Computed values

the C11b MoSi2(110) / 2.8 N atoms per nm² / C11b MoSi2(110) junction, listed from the bottom up, close-packed rows parallel / LAK + Landauer transport (remark: the same calculation in r2SCAN missed its lab check on sharp joins of pure metals; an idealized interface; sensitive to the cell, as the crystal has few channels) / specific resistance: 3.37 fΩ m² / mean electron reflection probability: 26.0 % / Landauer conductance per area: 0.07711 ×10¹⁵ S/m²
HCHO* → CH2* + O* on Mo(111) / non-spin-polarized r²SCAN+rVV10//rev-vdW-DF2 in VASP (remark: the same calculation in rev-vdW-DF2 missed its lab check; these minima needn't be the lowest) / forward barrier from the local minimum just before the transition state: 0.669 eV / reverse barrier from the local minimum just after the transition state: 0.954 eV
hydroxylated hexagonal La2O3(0001), with 10.0 OH per nm², surface O atom (bonded to 2 La, and to Zr of the adsorbate; level with the adsorbate-free surface's top heavy atom) beside the adsorbed product of the step O-H* + ZrCp(NMe2)3 → O-Zr(C5H5)(NMe2)2* + HNMe2, coverage 0.83 per nm² / r²SCAN on r²SCAN+rVV10 geometries (remark: one of several forms of this termination; the surface is metastable, as it has a lower form; the product may have lower forms; a little less sure, as it converged slowly) / Bader charge of O (with the core hole, counting its charge): -0.79 e
exchange reaction WOCl4(g) + Zn(C2H5)2(g) → WO(C2H5)Cl3(g) + Zn(C2H5)Cl(g) / ωB97M-V//ωB97X-D3(BJ) (ωB97X-V for some structures) / Eckart tunneling factor at the highest transition state (100 °C): 1 / Eckart tunneling factor at the highest transition state (200 °C): 1 / Eckart tunneling factor at the highest transition state (300 °C): 1 / Eckart tunneling factor at the highest transition state (400 °C): 1
non-crystalline In–Ga–Zn oxide with [In]:[Ga]:[Zn] = 4:1:1, O atom (neighbours Ga at 1.79 Å (which has 4 O), In at 2.08 Å (5 O), In at 2.17 Å (6 O); 2.7 Å from the defect) at an O vacancy holding one H (charge +1; as H on metal; the missing O was bonded to 2 In and 1 Ga; nearest metals In at 2.0 Å, In at 2.2 Å, Ga at 2.9 Å, In at 3.3 Å and In at 3.9 Å) / r2SCAN meta-GGA (remark: not checked against measurements; a learned potential made the glass; includes a lasting rearrangement of the glass; without the cell's charged background, about 0.2 eV higher per unit of positive charge; with the core hole its sign may differ) / initial-state O 1s binding-energy shift (relative to its element's mean in the defect-free film): 0.20 eV / initial-state O 1s binding-energy shift (relative to the same atom without the defect): 0.48 eV
interstitial-type H defect near the boundary of non-crystalline HfO2 on non-crystalline InGaZn4O7, depth 2.7 Å from interface 1 into amorphous HfO2, bonded to 1 O (charge +1), to 1 Ga + 1 Zn (charge -1), EF at VBM(a-InGaZn4O7), relative to gas-phase H2 molecules / HSE06 hybrid DFT (remark: one site in one model; its depth differs with its charge; not checked against measurements) / formation energy (charge -1): 3.66 eV
reaction Ti(CH3CH(CH3)O)4(g) + 3/2 [AlH(CH3)2]2(g) → Al3Ti(s) + 4 CH3C(CH3)O(g) + 3/4 C2H4(g) + 2 H2(g) + 9/2 CH4(g) / optB88-vdW//rev-vdW-DF2 (remark: this method missed its lab check, putting depositions too far uphill) / electronic reaction energy: 5.09 eV / reaction free energy with each gas at 1 bar (200 °C): -0.96 eV / reaction free energy with each gas at 1 bar (300 °C): -2.10 eV / reaction free energy with each gas at 1 bar (400 °C): -3.23 eV
gaseous Se(CF3)Cl, name: chloro(trifluoromethyl)selenium / ωB97M-V//ωB97X-D3(BJ) / change in the cation's energy on relaxing from the neutral's geometry: -0.24 eV / change in the anion's energy on relaxing from the neutral's geometry: -1.45 eV